First-principles data

With r2SCAN+rVV10, we obtain for alpha-BiI (C2/m) a B/G of 2.14, a P-wave velocity V_P of 1.91 km s⁻¹, a shear sound velocity of 1.02 km s⁻¹, an average speed of sound of 1.14 km s⁻¹, a θ_D of 99 K and a theoretical minimum κ_L of 0.19 W/m·K.
Calculations on BaP2TeS8 (R-3) with HSE06 yield a calculated minimum direct band gap of 1.98 eV, a calculated band gap including spin-orbit coupling of 1.71 eV and a calculated lowest direct energy gap with spin–orbit effects of 1.87 eV.
Calculations on BaIn2Te4 (P4/nbm) with r2SCAN+rVV10 yield an electron effective mass in the ab plane of 0.35 m₀ and a conduction-band effective mass along c of 0.18 m₀.
Calculations on CaMgIn (P-62m) with r2SCAN yield an electric field gradient V_zz at Ca of 0.81 ×10²¹ V/m², an EFG asymmetry parameter η at the Ca site of 0.71, a magnitude of C_Q(Ca) of 0.800 MHz, a highest pure quadrupole resonance frequency of calcium of 0.162 MHz, an electric field gradient V_zz at Mg of 0.79 ×10²¹ V/m² and an EFG asymmetry parameter η at the Mg site of 0.26.
With r2SCAN, we obtain for GaAuMg6 (I4/mmm) a volume of 20.0 Å³ per atom.
With r2SCAN+U+rVV10, we obtain for CuAg5Br8 (I-4) an E_form of -0.39 eV/atom.
With r2SCAN+rVV10, we obtain for In8Sr19N7 (Fm-3m) an In 5s orbital occupancy per atom of 1.4, a band center ε_5s − E_F of occupied In states of -5.34 eV, an In 5p orbital occupancy per atom of 2.8, a band center ε_5p − E_F of occupied In states of -1.77 eV, a N 2p orbital occupancy per atom of 4.8 and a band center ε_2p − E_F of occupied N states of -1.96 eV.
Calculations on ScZr5In3 (P63/mcm) with r2SCAN yield a saturation magnetisation μ_0M_s of 0.068 T and a spin polarization at E_F of 13 %.
With r2SCAN, we obtain for CrTlO4F (C2/m) a Bader partial charge averaged over Tl sites of 1.89 e, a Bader partial charge averaged over Cr sites of 2.23 e, a Bader partial charge averaged over O sites of -0.86 e and a Bader partial charge averaged over F sites of -0.66 e.
Calculations on AgRbBr6 (P-1) with r2SCAN+rVV10 shifted to the HSE06 gap yield a refractive index (589 nm, 53° from c) of 1.76, a principal refractive index at 589 nm (34° from b) of 1.87 and a refractive index (589 nm, 37° from c) of 3.87.
With HSE06, we obtain for AuZnAg2F6 (P-1) a largest unsigned sphere-projected magnetic moment among gold sites of 0.56 μB.
With r2SCAN, we obtain for PdGeSb (P21/c) an average QTAIM atomic volume of Pd of 18.6 Å³, an average QTAIM atomic volume of Ge of 18.3 Å³ and an average QTAIM atomic volume of Sb of 24.5 Å³.
With r2SCAN+rVV10, we obtain for Bi2Ba6NF (Fm-3m) a N 2p orbital occupancy per atom of 4.7, a band center ε_2p − E_F of occupied N states of -2.69 eV, a F 2p orbital occupancy per atom of 5.6 and a band center ε_2p − E_F of occupied F states of -7.95 eV.
With r2SCAN+rVV10, we obtain for MgCs6Cl8 (Fm-3m) a Bader partial charge averaged over Cs sites of 0.86 e, a Bader partial charge averaged over Mg sites of 1.75 e and a Bader partial charge averaged over Cl sites of -0.86 e.
With r2SCAN, we obtain for Pt9Nb2Mg (P4/mmm) a Nb 4d orbital occupancy per atom of 4.0, a band center ε_4d − E_F of occupied Nb states of -4.32 eV, a Pt 5d orbital occupancy per atom of 9.0 and a band center ε_5d − E_F of occupied Pt states of -4.06 eV.
Calculations on LaHfIr2Al (I-4m2) with r2SCAN yield a spectral reflectance R(λ) at 450 nm of 49 %, a spectral reflectance R(λ) at 550 nm of 48 %, a spectral reflectance R(λ) at 633 nm of 45 % and a spectral reflectance R(λ) at 650 nm of 46 %.
With r2SCAN, we obtain for SrBi4Si3O13 (P63) a hole effective mass m_h* in the (001) plane of 2.8 m₀ and a hole effective mass along c of 2.3 m₀.
With r2SCAN+rVV10, we obtain for PrLaTl2S4 (P2/m) a hole effective mass m_h* normal to the (001) plane of 0.27 m₀, a hole effective mass along b of 0.53 m₀ and a m_h* (∥ a) of 0.54 m₀.
Calculations on Sc2SrTe4 (Cmcm) with r2SCAN+rVV10 yield a volume of 30.7 Å³ per atom.
With r2SCAN, we obtain for YSr3B24 (Pmmm) a product of resistivity and electron mean free path along the least favourable axis of 163 ×10⁻¹⁶ Ω m².
Calculations on MoO2Br2 (Pmm2) with r2SCAN+rVV10 yield a m_h* (DOS) of 2.2 m₀, an effective DOS N_v (T = 300 K) of 8.3e+19 cm^-3 and a ΔE(VB1–VB2) of 0.38 eV.
With r2SCAN+rVV10, we obtain for InSbCl6 (P3) a Cl 3p orbital occupancy per atom of 5.4 and a normalized first moment of the occupied Cl 3p projected density of states about the VBM of -2.49 eV.
With r2SCAN, we obtain for Au2IrLa6 (P21/c) a net magnetic moment μ of 0.05 μB per atom.
Calculations on ZnNi4Nb (F-43m) with r2SCAN yield a volume of 12.1 Å³ per atom.